Computed values

Calculations on self-trapped holes (a peroxide at charge +2) in amorphous InGaZnO4 (on atoms within a few Å of an O site at the top of the valence band, originally bonded to Zn at 1.97 Å, Ga at 1.99 Å, In at 2.13 Å, Zn at 2.16 Å) with DD-PBE0 (remark: a learned potential made the glass; not checked against measurements, and a related check on crystals missed; one site in one model) yield a (2+/0) CTL below the CBM of 2.00 eV and a (2+/0) CTL above the VBM of 1.53 eV.